{"compound": "amorphous HfO2 with 6.7 OH per nm²", "system": "Mo atom (in a molecule with no bond to the surface; bonded to 6 C) of intact adsorbed Mo(CO)6, coverage 0.84 per nm²", "method": "HSE06 ΔSCF on r²SCAN+rVV10 geometries", "remark": "its lab check passed, but had no case like this; one small patch, and a learned potential made the glass; its calibration, in a metal, may not carry over; less sure for a transition metal in a compound", "EB(Mo 3d5/2) (adsorbate-free surface E_vac = 0, calibrated to one experimental line) [eV]": 234.02}
{"compound": "Si0.5Ge0.5(100)-(2×1) with one F per dimer atom", "system": "etch step (*Si)SiF3 + F(g) → *Si• + SiF4(g) (F• breaking the last Si-Si back bond; once the site has reacted with 2 F2), Si site with initial bonds d(Si–F) = 1.56, 1.58 and 1.59 Å, d(Si–Si) = 2.34 Å, A_cell = 1.22 nm²", "method": "r²SCAN+rVV10", "remark": "not checked against measurements; its electronic state is in doubt; one random arrangement of the alloy", "ΔE_rxn (separated reactants → adsorbed products, before desorption) [eV]": -4.75, "desorption energy (E_des) of the gas-phase product [eV]": 0.55}
{"compound": "bare buckled-dimer Si(100)-p(2×2) surface", "system": "band of the bend of CH bonded to two C and Hf (the 5th highest in wavenumber of 6 such; 2 modes per cell) at the reacting site after the step HfCp(NMe2)3 → Hf(C5H5)(NMe2)2* + NMe2*, cell covering 1.2 square nanometres", "method": "DFT-PBEsol", "remark": "not checked against measurements; the product may have lower forms", "IIR per cell (E ⊥ surface) [km/mol]": 1.5}
{"compound": "SnS-type GeS monolayer", "system": "at +2% strain along the zigzag axis with the other axis held, in a form that is relaxed from a start with the two planes slid opposite ways, and the metals close together between the chalcogens, on the polar form's lattice", "method": "DFT (LDA)", "remark": "not checked against measurements", "total-energy difference E − E(polar) [meV per 4-atom cell]": 166.70}
{"compound": "N-terminated ε-TaN(10-11) with subsurface interstitial H", "system": "H adlayer at 9.5 at./nm² (8 at./cell), most weakly held atom buried at its energetically preferred site no more than 2.15 Å down, rest of the layer still on the surface", "method": "r²SCAN+rVV10 on rescaled rev-vdW-DF2 geometries", "remark": "the same calculation in rev-vdW-DF2 missed its lab check on pure metals", "ΔE relative to on-surface H [eV]": 0.81}
{"compound": "the aqueous cleavage of the Si-H bond of Si(OH)3-H by acid hydrolysis with H3O⁺", "system": "3 further explicit waters, etchant at 1 mol/L, associative path", "method": "DLPNO-CCSD(T)/CBS//B3LYP-D4 plus ωB97M-V/SMD solvation", "remark": "this method missed its lab check; in ωB97M-V/SMD it lies below a neighboring minimum, so is no barrier from that side; probably too high, as the hydronium must stay beside the bond", "G(TS1) − G(separated reactants) for Si–O bond formation with H transfer at 25 °C [kJ/mol]": 65.2}
{"compound": "β-Si3N4", "space_group": "P63/m", "system": "Ge on Si's site next to interstitial H, net spin 1 μB at charge -2 and 0 μB at charge -3, in a metastable form at charge -2", "method": "HISS", "remark": "it has rearranged away from the named sites; one charge is never the lowest (negative U); the pair isn't bound at some charges", "offset ΔQ of the potential energy curve minima for charge states -2 and -3 [amu^½ Å]": 3.64, "ΔR_max between charge states -2 and -3 [angstrom]": 0.55}
{"compound": "InF3(01-12)", "system": "ligand transfer F* + GaCl3 → Cl* + GaFCl2, which hands Cl to a top In atom (originally bonded to 6 F), 1.17 nm² cell", "method": "r²SCAN+rVV10", "interatomic Cl-In distance in the activated complex (bond made by the reaction) [angstrom]": 2.38, "interatomic Ga-F distance in the activated complex (bond made by the reaction) [angstrom]": 1.83, "Ga-Cl separation at the saddle point (bond broken in the reaction) [angstrom]": 2.89, "F-In distance at the transition state, a bond that the reaction breaks, shorter of two [angstrom]": 2.14, "F–In distance at the saddle point, longer of two bonds broken by the reaction [angstrom]": 3.94, "ω_imag at the TS, lower bound on its absolute value [1/cm]": 62}
{"compound": "In-Ga-Zn oxide (amorphous, 5:1:6 metal atomic ratio)", "system": "In atom (with a share of the trapped electrons; neighbours O at 2.13, 2.24, 2.32 and 2.38 Å; nearest metal In at 2.84 Å; 3.28 Å from the defect) at interstitial H (charge -1; as a hydroxyl; nearest metals In at 2.7 Å, Zn at 2.7 Å, Ga at 2.8 Å, Zn at 2.8 Å and Zn at 3.3 Å)", "method": "HSE06 ΔSCF on r²SCAN geometries", "remark": "not checked against measurements; a learned potential made the glass; it may ionize in a larger cell; metals trap two of the electrons, and in HSE06 such forms are almost never as stable as charge +1; without the cell's charged background, about 0.2 eV higher per unit of positive charge", "core-electron binding energy shift ΔCEBE of In 3d from the In mean in the defect-free film [eV]": -0.54}
{"compound": "gaseous Cu(acac)(py)", "system": "name: (acetylacetonato)(pyridine)copper", "method": "G0W0@ωB97X-D3(BJ)//ωB97X-D3(BJ)", "remark": "not checked against measurements", "ionization energy of occupied level 31, counted from the highest, degenerate levels grouped [eV]": 25.9, "ionization energy of occupied level 32, counted from the highest, degenerate levels grouped [eV]": 29.9, "ionization energy of occupied level 33, counted from the highest, degenerate levels grouped [eV]": 30.4}
{"compound": "fluorinated α-Al2O3(0001), with 10.2 F per nm²", "system": "ligand transfer F* + NbCl5 → Cl* + NbFCl4, which hands Cl to a top Al atom (originally bonded to 2 O and 2 F), 1.37 nm² cell", "method": "RPBE//r²SCAN+rVV10", "remark": "not checked against measurements; the starting site has a lower form", "binding energy of the reactant on the surface before reaction (negative if bound) [eV]": 0.08, "energy of reaction between the separated reactants and the separated products [eV]": -0.01, "ΔE_rxn (separated reactants → adsorbed products, before desorption) [eV]": 0.35, "desorption energy (E_des) of the gas-phase product [eV]": -0.36}
{"compound": "bare GaN(10-10)", "system": "ordered monolayer of the carboxylic acid C7H6O2 (R-COOH → RCOO* + H*, R = phenyl, H* on a surface anion), 4.06 molecules per nm², 2 per cell", "method": "BEEF-vdW on rev-vdW-DF2 geometries", "remark": "this kind of calculation missed its lab check; such changes were mostly too negative", "work function shift ΔΦ on coating (vacuum-level step, excluding band bending) [eV]": -1.17}
{"compound": "RuSi", "space_group": "Pm-3m", "system": "iron diffusion via vacancies, substitutional on the Ru site, paired with V_Ru", "method": "PBEsol on r²SCAN geometries", "remark": "not checked against measurements; an upper bound; activation energies built on it missed their lab check", "Em (3D) [eV]": 3.93, "peak energy of the highest impurity–vacancy exchange step, measured from the most strongly bound impurity–vacancy pair [eV]": 3.53}
{"compound": "SiH3Cl* → SiH2Cl* + H* on TaSi2(10-12), Si-terminated, 3.9 N(CH3)2 nm⁻² precoverage", "system": "1.53 nm² of surface per periodic cell", "method": "harmonic transition-state theory on RPBE//rev-vdW-DF2", "remark": "the saddle has no imaginary mode on a rigid slab; the layer rearranges into a higher form than its reference, and a lower one may exist; any barrier to entering the layer is left out", "base-10 logarithm of the reaction probability per incident gas molecule at 300 °C, if not blocked by the layer": -11.3}
{"compound": "rutile TiO2", "space_group": "P42/mnm", "system": "F on O's site next to Mg on Ti's site, charge -1, atom: O with 2 Ti at 1.85 to 1.89 Å and 1 Mg at 2.04 Å, 2.0 Å from the defect", "method": "DFT-r2SCAN", "ground-state Bader charge of O [e]": -1.18, "change in O Bader charge relative to the perfect crystal [e]": -0.01}
{"compound": "beta-Ga2O3", "system": "C_O–Li_i complex, charge +1, on the O site with 3 Ga at 1.84 to 1.94 Å, atom: C with 1 O at 1.60 Å and 3 Ga at 1.93 to 1.98 Å, part of the defect", "method": "HSE06 ΔSCF on r²SCAN geometries", "remark": "such values missed their lab check", "C 1s core-level binding energy shift relative to interstitial C in charge state +4 [eV]": -8.30}
{"compound": "the reaction MoBr4* → MoBr3* + Br* on Si-terminated Mo3Si(110) precovered with 14.8 H per nm²", "system": "1.35 nm² cell", "method": "harmonic transition-state theory on optB88-vdW//rev-vdW-DF2", "remark": "the same calculation in rev-vdW-DF2 missed its lab check on clean surfaces' barriers; the layer rearranges into a higher form than its reference, and a lower one may exist; may be too fast, as any rise to the separated fragments isn't counted", "base-10 logarithm of the reaction probability per incident gas molecule at 300 °C, if not blocked by the layer": 0.0}
{"compound": "interstitial metal atom, Zr, in a-SiN:H with hydrogen concentration of 20 at.%", "system": "charge state 0, averaged over cells", "method": "DFT-r2SCAN", "remark": "the glass is a bond-switching model; a saddle is unconfirmed", "Zr Bader charge, transition-state configuration of migration [e]": 2.21, "total spin magnetic moment at the top of the migration barrier [Bohr magnetons]": 0.0, "NN distance of Zr (migration transition state, TS) [angstrom]": 1.83, "E_strain(TS) of the amorphous host, migration [eV]": 12.14}
{"compound": "MgZn7Se8", "space_group": "F-43m", "system": "Pb on Zn's site, an ordered alloy, on the 4b site with 4 Se neighbours at a mean 2.47 Å", "method": "G0W0 from r²SCAN + r²SCAN relaxation energies", "remark": "spin-orbit coupling matters here, and is left out; the host's gap may be too narrow; not converged with the cell's size; not checked against measurements", "charge-state transition level (+1/+2) referenced to the VBM [eV]": 0.54, "charge-state transition level (0/+1) referenced to the VBM [eV]": 1.13}
{"compound": "interstitially incorporated Rh in amorphous GeS2", "system": "charge state +1, averaged over cells", "method": "DD-PBE0 on r²SCAN geometries", "remark": "not checked against measurements; a learned potential made the glass; the guest binds to a flaw of the glass in some cells; the glass settles at the lowest site, which raises the barrier", "Em (10 Å, from lowest-energy site) [eV]": 2.29}
{"compound": "bixbyite In2O3", "system": "Mo_In, charge +1, spin 1, on the In site with 6 O at a mean 2.19 Å, about C2 symmetry, nucleus: O with 1 Mo at 2.01 Å and 3 In at 2.24 to 2.30 Å, 2.01 Å from the atom with the most spin, mean of 2 alike", "method": "DFT-HSE06", "¹⁷O A-tensor eigenvalue of smallest magnitude [MHz]": 1.91, "¹⁷O A-tensor eigenvalue of intermediate magnitude [MHz]": -4.36, "oxygen-17 hyperfine interaction tensor eigenvalue farthest from zero [MHz]": 6.08, "core spin-polarisation contribution to A_iso(¹⁷O) [MHz]": 0.48}
{"compound": "Al3YN4", "space_group": "Cm", "system": "Cd_Al, ordered alloy, Wyckoff position 2a, neighbors: 4 N, mean distance 1.96 Å, optimal growth conditions for incorporation on this site, element-referenced chemical potentials Cd: 0 eV, Al: -2.23 eV", "method": "r²SCAN with HSE06 band edges + a polaron self-interaction correction", "remark": "the host itself is unstable; the chemical potentials are unsure; not converged with the cell's size; not checked against measurements", "E_f(q = 0, EF = E_VBM) [eV]": 2.29}
{"compound": "O vacancy near the interface of SiO2 on Si0.5Ge0.5(001) strained to Si", "system": "2.0 Å into the amorphous SiO2 from interface 1, total charge 0, reaction: Si-Si + HF → Si-F + H-Si", "method": "DFT-r2SCAN", "remark": "one path at one site in one model; an end point may not be fully relaxed; not checked against measurements", "IS energy referenced to the separated reactants, neutral site and gas-phase HF [eV]": -0.21}
{"compound": "polar orthorhombic (Pca21) HfO2 with La on 6.25% of the cation sites and compensating vacancies on 1.56% of the O sites", "system": "(111) film at -3% biaxial strain, one quasi-random Hf30La2O63 cell", "method": "DFT (LDA)", "remark": "not checked against measurements", "calculated VBM–CBM gap (counting any defect levels) [eV]": 3.6}
{"compound": "sigma-5 (310)[001] symmetric tilt grain boundary in fcc Al with Zr impurity", "system": "Al substitutional site, 2.4 Å off the boundary plane, 1 solute/1.01 nm²", "method": "DFT-r2SCAN", "remark": "this method missed its lab check; may depend on the cell's size", "impurity segregation energy with respect to the substitutional position in bulk Al (negative = attractive) [eV]": -0.01}
{"compound": "HfZrO4", "space_group": "Pc", "system": "F on O's site next to Y on Hf's site, polar orthorhombic phase, Hf and Zr in alternate (001) planes, charge -1, spin 1/2, on the O site with 1 Hf and 2 Zr at a mean 2.11 Å, about C1 symmetry, nucleus: Hf with 7 O at 2.06 to 2.23 Å, 3.39 Å from the atom with the most spin", "method": "DFT-HSE06", "remark": "this charge is never the stable one", "local spin population from Voronoi analysis [electrons]": 0.017, "PAW-sphere s spin population of the atom [electrons]": 0.001, "d contribution to the site's PAW-sphere spin magnetisation [electrons]": 0.016}
{"compound": "elementary step COOH* → CO2* + H* on CO-covered Ru(10-15) with 8.9 preadsorbed CO per nm²", "system": "1.35 nm² of surface per periodic cell", "method": "RPBE//rev-vdW-DF2", "remark": "the layer rearranges into a higher form than its reference, and a lower one may exist; the search may have missed a lower arrangement of the layer", "activation energy from the adsorbed reactant [eV]": 1.61, "reverse activation barrier from the separately adsorbed products [eV]": 1.42, "transition-state energy relative to that on the clean surface, both referenced to the gas phase [eV]": 1.71}
{"compound": "wurtzite ZnS with Mg on 25% of the cation sites", "system": "stress-free, one quasi-random Zn36Mg12S48 cell", "method": "DFT-HSE06", "remark": "not checked against measurements", "electromechanical coupling coefficient k_t² [%]": 0.9}
{"compound": "amorphous In-Zn oxide (In:Zn = 1:2)", "system": "O atom (bonded to 1 In and 3 Zn; 3.79 Å from the defect) at interstitial H (charge -1; as a hydroxyl; nearest metals Zn at 2.3 Å, Zn at 2.5 Å, In at 2.6 Å, In at 2.6 Å and In at 2.8 Å)", "method": "HSE06 on r²SCAN geometries", "remark": "such values missed their lab check; a learned potential made the glass; it may ionize in a larger cell; metals trap two of the electrons, and in HSE06 such forms are almost never as stable as charge +1; includes a lasting rearrangement of the glass", "¹⁷O quadrupolar coupling constant C_Q [MHz]": 1.27}
{"compound": "bare (100)-oriented TiN surface", "system": "ordered monolayer of the sulfonic acid C4H10O3S (R-SO3H → RSO3* + ½ H2, R = butyl), molecules packed at 4.48 per nm², 2 to a cell", "method": "rev-vdW-DF2", "remark": "not checked against measurements", "monolayer formation energy per molecule from the uncoated substrate and the vapor (negative values favorable) [eV]": -2.84, "reaction energy per unit area relative to the uncoated surface and gas-phase molecules (negative = favorable) [eV/nm²]": -12.7, "work function of the surface without the monolayer [eV]": 3.19}
{"compound": "TiO2 (anatase, 16 f.u.) with Ti partially replaced by 1 Sc and 1 P", "system": "lowest in energy of the arrangements tried, cell shape and volume relaxed, space group P1", "method": "r²SCAN+rVV10", "remark": "not checked against measurements", "O character of the VBM": 0.96, "Ti-projected weight of the conduction band edge": 0.97}
{"compound": "clean C54-TiSi2(001)", "system": "O atom (bonded to C and Ti, and to Ti of the surface; one of 2 alike) of intact adsorbed Ti(OiPr)4, adsorbate coverage of 0.64 per nm²", "method": "r²SCAN+rVV10", "remark": "the thin slab distorts; the surface is metastable, as it has a lower form", "r(O-C) [angstrom]": 1.45, "r(O-Ti) [angstrom]": 2.11, "adsorbate–substrate bond distance d(O–Ti) [angstrom]": 1.95, "z − z(top heavy atom of the adsorbate-free surface) [angstrom]": 2.1}